Ir [Fm-3m], randomly placed Mg atoms on Ir sites, 5.8 per 100 lattice sites, atoms at rest, averaged over directions by LDA + Kubo-Greenwood on PBEsol geometries (remark: spin-orbit coupling, which is left out, would probably raise it) => residual (zero-temperature) resistivity 24.1 uOhm cm, residual resistivity per unit defect concentration 4.2 μΩ cm per % of sites